DFT results

YMn4Ag3 (P4/mmm) was studied in r2SCAN meta-GGA, where its average volume per atom equals 17.8 Å3/atom.